{"compound": "MoOF4* → MoF4* + O* on Mo(110) precovered with 10.7 O/nm²", "system": "lateral cell area: 1.12 nm²", "method": "rev-vdW-DF2", "remark": "the layer has a lower arrangement that the search missed; the layer rearranges into a higher form than its reference, and a lower one may exist", "Mo–O distance in the transition state, breaking bond [angstrom]": 2.48, "ν‡ (magnitude of the imaginary frequency, fixed slab) [cm⁻¹]": 56, "net charge on the adsorbate at the saddle point (Bader partitioning) [e]": -1.56, "zero-point energy correction to the forward activation energy [eV]": -0.03}